Formula & Symmetry & System & Functional & Theoretical band gap [eV] \\
\hline
TiBr$_2$ (titanium dibromide) & #8 & - & DD-r²SCANH & 1.12 \\
CsTeSe$_3$(0 0 1) slab & #14 & thickness t = 6.5 Å & r²SCAN+D3(BJ) & 0.46 \\
Ti$_4$RuAg intermetallic & #123 & - & hybrid DFT (HSE06) & 0.00 \\
ordered WSe$_{0.5}$Te$_{1.5}$ & #26 & - & r²SCAN+SOC & 0.82 \\
Mg$_3$Y$_3$Pd$_2$Au intermetallic & - & (10$\bar{1}$0) thin film, thickness t ≈ 13 Å (ordered-cell indices), Sc substitution at the outermost Y sites & hybrid DFT (HSE06) & 0.00 \\
niobium tungsten selenide NbW$_2$Se$_6$ & #8 & - & HSE03 & 0.00 \\
PbClI & #156 & free-standing 2D crystal, 3-layer & hybrid DFT (HSE06) & 3.41 \\
Ta2RuFe3 & P63/mmc & (10-10) surface, 8.2 Å film & hybrid DFT (HSE06) & 0.00 \\